First-principles data

HISS predicts that indium interstitial close to the amorphous Al$_{2}$O$_{3}$/amorphous InGaZn$_{4}$O$_{7}$ interface (1.6 Å into the amorphous InGaZn4O7 from interface 2, bonded to 5 O at charge +3, bonded to 4 O + 1 Zn at charge +1) (remark: one site in one model; the glass itself may hold the carrier; includes a wider rearrangement of the stack; the defect moves or rebonds away from this site; not converged with the cell's size; its depth differs with its charge; the same calculation in HSE06 missed its lab check) has an E(+3/+1) − E$_{V}$, with E$_{V}$ of amorphous InGaZn$_{4}$O$_{7}$ of 3.06 eV.
DFT (r2SCAN) gives oxygen interstitial close to the amorphous HfO$_{2}$/amorphous InGaZn$_{4}$O$_{7}$ interface (0.1 Å into the amorphous InGaZn4O7 from interface 2, bonded to 2 O at charge +2, bonded to 1 Ga + 1 Hf + 1 Zn at charge -2) (remark: one site in one model; a metastable level in HSE06; the glass itself may hold the carrier; not converged with the cell's size; the same calculation in HSE06 missed its lab check) an E(+1/-2) − E$_{V}$, with E$_{V}$ of amorphous InGaZn$_{4}$O$_{7}$ of 0.79 eV and an E(-1/-2) − E$_{V}$, with E$_{V}$ of amorphous InGaZn$_{4}$O$_{7}$ of 0.37 eV.